## tetragonal MnPt4 in No. 87, (121) surface plane
r²SCAN results
r2SCAN E_ads(H2O, molecular): -0.69 eV

## hexagonal Hf2Sn in No. 194, (11-20) surface plane
r²SCAN results
r2SCAN E_ads(H2O, molecular): -0.84 eV

## Hf5Zr3N2 in C2/m, (20-1) surface
r²SCAN results
r2SCAN E_ads(H2O, molecular): -1.13 eV

## Sn4P3 in R-3m, (0001) surface
r²SCAN results
r2SCAN E_ads(H2O, molecular): -0.11 eV

## hexagonal Bi3OSe3 in No. 176, (0001) surface plane
r²SCAN results
r2SCAN E_ads(H2O, molecular): -0.23 eV

## tetragonal Ac5SnTe4 in No. 87, (001) surface plane
r²SCAN results
r2SCAN E_ads(H2O, molecular): -0.80 eV

## ZnSiSb2 in I-42d, (100) surface
r²SCAN results
r2SCAN E_ads(H2O, molecular): -0.52 eV

## La2In3Bi3 in Pmmm, (112) surface
r²SCAN results
r2SCAN E_ads(H2O, molecular): -0.78 eV

## tetragonal tristrontium silicate in No. 140, (112) surface plane
r²SCAN results
r2SCAN E_ads(H2O, molecular): -1.03 eV

## tetragonal pentatungsten trisilicide, (101) surface plane
r²SCAN results
r2SCAN E_ads(H2O, molecular): -0.95 eV

## tetragonal BeGeSb2 in No. 122, (110) surface plane
r²SCAN results
r2SCAN E_ads(H2O, molecular): -1.10 eV

## CsBaFe4As4 in Cmmm, (010) surface
r²SCAN results
r2SCAN E_ads(H2O, molecular): -0.73 eV

## hexagonal SrCu2Al3 in No. 191, (0001) surface plane
r²SCAN results
r2SCAN E_ads(H2O, molecular): -0.70 eV

## tetragonal TaNb2Mo2 in No. 139, (110) surface plane
r²SCAN results
r2SCAN E_ads(H2O, molecular): -0.68 eV

## MgCu2 in Fd-3m, (311) surface
r²SCAN results
r2SCAN E_ads(H2O, molecular): -0.81 eV

## orthorhombic Ni4Pb3Sn in No. 59, (001) surface plane
r²SCAN results
r2SCAN E_ads(H2O, molecular): -0.24 eV

## In2BiSe in I41/amd, (100) surface
r²SCAN results
r2SCAN E_ads(H2O, molecular): -0.49 eV

## tetragonal Ti4Fe in No. 87, (110) surface plane
r²SCAN results
r2SCAN E_ads(H2O, molecular): -0.92 eV

## orthorhombic TiTaSi in No. 69, (111) surface plane
r²SCAN results
r2SCAN E_ads(H2O, molecular): -1.12 eV

## YCoIn5 in P4/mmm, (112) surface
r²SCAN results
r2SCAN E_ads(H2O, molecular): -0.88 eV

## monoclinic Zr2Ti2C3 in No. 12, (001) surface plane
r²SCAN results
r2SCAN E_ads(H2O, molecular): -1.10 eV

## triclinic Zr15N16 in No. 2, (13-1) surface plane
r²SCAN results
r2SCAN E_ads(H2O, molecular): -0.92 eV

## Hf4C3 in C2/m, (001) surface
r²SCAN results
r2SCAN E_ads(H2O, molecular): -1.08 eV

## rhombohedral Ti3N2 in No. 167, (11-23) surface plane
r²SCAN results
r2SCAN E_ads(H2O, molecular): -1.37 eV